Task: estimate the OFR2 result for SnP$_2$S$_6$ in R3.
Answer: ΔE$_f$ -0.31 eV per atom

Task: estimate the r2SCAN+D4 result for half-Heusler HfNiSn in F$\bar{4}$3m.
Answer: ΔE$_f$ -0.69 eV per atom